Computed values

Formula; Space group; Case; Functional; Remark; Result
dihafnium nitride; P42/mnm, No. 136; -; DFT (PBE); -; D(E) averaged from about 0.4 eV below to about 0.4 eV above E_F 0.420 states/eV per atom
BaCaAl4Pb2Si2; P3m1, No. 156; 2 + 2 superlattice; PBE+D3(BJ); -; D(E) averaged from about 0.4 eV below to about 0.4 eV above E_F 0.276 states/eV per atom
Ta; Im-3m; -; DFT (r2SCAN); -; D(E) averaged from about 0.4 eV below to about 0.4 eV above E_F 1.246 states/eV per atom
Al2AsP; P4/mmm, No. 123; 1 + 1 superlattice; DFT-LDA; -; D(E) averaged from about 0.4 eV below to about 0.4 eV above E_F 0.326 states/eV per atom
TiAlW4; Cmmm, No. 65; 1 + 1 superlattice; vdW-DF-cx; -; D(E) averaged from about 0.4 eV below to about 0.4 eV above E_F 0.678 states/eV per atom
ZrTi; P-3m1; 4 + 4 superlattice; DFT (PBE); -; D(E) averaged from about 0.4 eV below to about 0.4 eV above E_F 1.214 states/eV per atom
MoVTeSSe2; P3m1, No. 156; 1 + 1 superlattice; rev-vdW-DF2; -; "D(E) averaged from about 0.4 eV below to about 0.4 eV above E_F 0.350 states/eV per atom; electron spin polarization in an energy window around E_F -19.84 %; largest on-site spin moment 0.758 Bohr magnetons"
W2CrMoN4; P-3m1, No. 164; 1 + 1 superlattice; DFT (PBE); doubtful; D(E) averaged from about 0.4 eV below to about 0.4 eV above E_F 0.479 states/eV per atom